TiTaRu₂ (No. 225) by DFT (r2SCAN) -> magnetic moment 0.00 μB per atom
Er₂CuSe (No. 63) by DFT (r2SCAN) -> r2SCAN square-wire resistivity ρ (w = 8 nm, T = 300 K, any SOC correction included) 44.4 μΩ-cm, Drude relaxation time at 300 K (r2SCAN, with any spin-orbit correction) 10.3 fs, electrical resistivity due to phonon scattering at 77 K in the Ziman approximation, using r2SCAN with any correction for spin-orbit interaction 9.85 μΩ-cm, ħω_p (r²SCAN) 3.14 eV, r2SCAN phonon-limited temperature coefficient of resistivity α at 300 K with any correction for spin-orbit coupling 0.345 % per K, maximum-to-minimum directional resistivity ratio from r2SCAN with any spin-orbit coupling correction 3.90